compound; symmetry; system; theory; remark; surface formation energy [J m-2]
Ga2Ca2Sr(100) surface; I4/mmm; film 12.1 angstroms in thickness; PET-MAD-S 1.6 (machine-learned potential); -; 0.60
NiGe4(001) surface; P4/nbm; film 10.4 angstroms in thickness; WC; doubtful: it includes the strain energy of another functional's geometry; 0.66